Formula	System	Theory	Nearest-neighbour C_ads–Ir_surf distance [angstrom]	C–H bond distance in the adsorbate [angstrom]
adsorbed CH on Ir(111) with preadsorbed O at 7.8 atoms/nm²	in-plane cell area 1.03 nm²	rev-vdW-DF2	2.01	1.10